DFT results

* AlBN<sub>2</sub> (space group P-4m2, no. 115), C<sub>N</sub> defect, 1-in-16 replacement: GGA-PBEsol M<sub>tot</sub> per cell 1 Bohr magnetons, maximum local spin moment 0.294 Bohr magnetons
* SnGeO<sub>4</sub> (space group Pmn2<sub>1</sub>, no. 31), (100) slab, t<sub>film</sub> = 7.7 Å: GGA-PBE mean NN distance 1.915 Å, distance between the top and bottom atomic planes of the slab 6.744 Å, separation of the closest pair of atoms 1.772 Å
* Si<sub>3</sub>GeC<sub>2</sub> (space group Cc, no. 9), (010) slab, t<sub>film</sub> = 10.1 Å: PBE+D3(BJ) (remark: doubtful: it includes the strain energy of another functional's geometry) surface energy γ 1.68 J/m2
* skippenite (Bi2Se2Te) (space group R-3m), sheet, 1 layer: PBE+D3(BJ) hole conductivity effective mass (directional harmonic mean) 0.710 m_0
* Na4Mg2Se3S (space group Fmm2): MACE-MPA-0 (machine-learned potential) compression modulus 26 GPa
* hafnium oxide (space group P4<sub>2</sub>/nmc, no. 137), (100) slab, t<sub>film</sub> = 5.3 Å: HSE06@PBE E<sub>vac</sub> − E<sub>CBM</sub> 1.59 eV [observed: HfO2 (phase not stated): electron affinity = 2.7 eV]
* tungsten mononitride (space group P6<sub>3</sub>mc, no. 186), Va<sub>N</sub><sup>×</sup> defect, 36-atom supercell, N-rich conditions: PET-MAD-S 1.6 (machine-learned potential) formation energy E<sub>f</sub> 1.75 eV
* InGaNAs (space group P3m1), (11-20) surface, 3.7 Å film: GGA-PBEsol E<sub>vac</sub> − E<sub>CBM</sub> 3.60 eV